Computed values

Within r²SCAN+rVV10, the reaction Zn-O + H2 → Zn-H + H-O of one molecule with one Zn-O bond in amorphous ZnSnO3 (at one 2.07 Å bond picked as typical, with the attacked Zn bonded to 4 O, and the leaving O to 3 Zn and 1 Sn at angles of 80°, 109° and 125° to the bond, with the molecule beside it, before it reacts) (remark: a learned potential made the glass; other bonds change too) is found to have a distance from the attacked Zn to the leaving O of 2.01 Å, a distance from the attacked Zn to the molecule's attacking H of 2.72 Å, a distance from the molecule's attacking H to the transferred H of 0.79 Å and a distance from the leaving O to the transferred H of 4.11 Å.
A Zn atom (with a share of the trapped electrons; neighbours O at 1.98, 2.01 and 2.08 Å; nearest metal Ga at 2.50 Å; 1.42 Å from the defect) at an O vacancy with one H 2.4 Å away (charge -1; as H on metal; the missing O was bonded to 2 Ga and 1 Zn; the metals nearest to the vacant site are Zn at 1.4 Å, Ga at 1.4 Å, Ga at 2.0 Å, Zn at 3.4 Å and Zn at 3.7 Å) in InGaZnO4 quenched into the amorphous state at 3 K ps⁻¹ was studied in r²SCAN ΔSCF (remark: not checked against measurements; a learned potential made the glass; it may ionize in a larger cell; metals trap two of the electrons, and in HSE06 such forms are almost never as stable as charge +1; without the cell's charged background, about 0.2 eV higher per unit of positive charge), where its core-level Zn 2p binding-energy shift (relative to its element's mean in the defect-free film) equals -0.35 eV.
The band of the antisymmetric C-H stretch of CH3 bonded to N (the lower in wavenumber of 2 such; 6 modes per cell) at the reacting site after the step Hf-O-H* + Hf(NMe2)4 → Hf-O-Hf(NMe2)3* + HNMe2 (earlier: HfCl4 binds at O-H and loses Cl as HCl, then H2O replaces the grafted group's Cl with OH, releasing HCl (three times)) on α-cristobalite SiO2(101) slab bearing 4.9 single silanols (≡Si-OH) per square nanometer of surface (1.6 nm² supercell) was studied in r²SCAN+rVV10 (remark: such values missed their lab check in r2SCAN+rVV10; the product may have lower forms), where its harmonic wavenumber of the band's lowest mode equals 2967 cm-1 and its harmonic wavenumber of the band's highest mode equals 3022 cm-1.
Within RPBE//r²SCAN+rVV10, the reaction NH3(g) → NH2* + H* (dissociative adsorption; NH2 goes to the Al atom and H to the As atom) at two bonded surface atoms (bare Al and bare As) on clean (110)-oriented AlAs surface (1.36 nm² surface cell) (remark: r2SCAN+rVV10 missed its lab check on barriers) is found to have an activation barrier (from the adsorbed state) of 1.78 eV, a transition-state energy (relative to the separated reactants) of 0.62 eV and a reverse barrier of 0.47 eV.